formula & symmetry & case & functional & remark & result \\
\hline
Au$_{3}$Sc$_{2}$P$_{4}$ & P2$_{1}$/c, No. 14 & - & r2SCAN+rVV10 & - & E$_{form}$ -0.71 eV/atom \\
NbIn$_{2}$Zn$_{2}$N$_{5}$ & R$\bar{3}$m, No. 166 & - & r²SCAN & - & density 7.21 g/cm^3; energy relative to competing phases 254 meV per atom; cohesive energy 3.97 eV/atom \\
Mn$_{3}$Ti$_{3}$Si$_{2}$As & P$\bar{6}$2m, No. 189 & double counting: fixed, bands: r2scan, kelvin: 600 & r2SCAN+DMFT at 600 K with a fixed double counting, paramagnetic & - & energy gap from paramagnetic DMFT 0.0 eV; largest long-lived local moment along one axis in paramagnetic DMFT 1.10 μ_B; largest instantaneous local magnetic moment along one axis from DMFT 2.26 μ_B \\
CoCuSrF$_{7}$ & C2/c, No. 15 & - & r2SCAN+U & - & maximum local moment m$_{max}$ 3.00 μ_B; magnetization 0.00 T; energy of the lowest non-ferromagnetic order relative to the ferromagnetic state -30 meV per magnetic atom \\
YScHfSe5 & P3m1 & - & r2SCAN+rVV10 & - & average volume per atom 26.0 Å3/atom \\
Cu3Si3B2 & R-3m & - & r²SCAN & - & density 4.49 g/cm^3; energy relative to competing phases 345 meV per atom; cohesive energy 4.47 eV/atom; density of states at the Fermi energy 0.33 per eV per atom \\
ZrMgLa$_{2}$Se$_{6}$ & Pnnm, No. 58 & no spin & r²SCAN & - & E$_{form}$ -1.88 eV/atom \\
Hg$_{3}$B$_{2}$H$_{8}$Te$_{2}$ & C2, No. 5 & - & HSE06 with spin-orbit coupling & - & minimum direct gap minus fundamental gap from HSE06 with spin-orbit coupling 0.00 eV; decrease in the HSE06 bandgap on including SOC 0.17 eV \\
ZnGeN$_{2}$H$_{6}$S$_{6}$ & I2$_{1}$2$_{1}$2$_{1}$, No. 24 & - & HSE06 & - & calculated minimum direct band gap 3.89 eV; density 1.34 g/cm^3; energy relative to competing phases 17 meV per atom \\
Mo2CoNiPt3 & Pmmn & - & r²SCAN & the magnetic order is undecided & magnetization M 0.37 μB per atom \\
Al$_{2}$Cu$_{2}$O$_{5}$ & P2/c, No. 13 & - & r²SCAN & - & magnetization M 0.00 μB per atom \\
Ta$_{2}$CoO$_{7}$ & Pnma, No. 62 & - & r2SCAN+U+rVV10 & - & maximum local moment m$_{max}$ 2.89 μ_B; magnetization 0.00 T; energy of the lowest non-ferromagnetic order relative to the ferromagnetic state -314 meV per magnetic atom \\
ZrMnAu2 & P21/m & - & r²SCAN & - & E$_{form}$ -0.43 eV/atom \\
yttrium oxyselenide(103) surface & I4/mmm, No. 139 & - & r2SCAN+rVV10 & - & ionization potential (IP) 4.31 eV \\
Pt$_{3}$C & P$\bar{1}$, No. 2 & - & r²SCAN & - & density 18.10 g/cm^3; energy relative to competing phases 66 meV per atom; cohesive energy 6.10 eV/atom; density of states at the Fermi energy 1.24 per eV per atom \\
W$_{2}$ScN$_{5}$ & P$\bar{1}$, No. 2 & - & r²SCAN & - & average volume per atom 13.5 Å3/atom \\